{"compound": "a-GaZnO (Ga:Zn = 1:1)", "system": "O atom (bonded to 1 Ga and 3 Zn; 3.13 Å from the defect) at an O vacancy holding one H (charge +1; as H on metal; the missing O was bonded to 1 Ga and 3 Zn; nearest metals Zn at 1.9 Å, Zn at 1.9 Å, Ga at 2.0 Å, Zn at 2.4 Å and Zn at 3.7 Å)", "method": "HSE06 on r²SCAN geometries", "remark": "such values missed their lab check; a learned potential made the glass", "quadrupole coupling C_Q of ¹⁷O [MHz]": 1.42}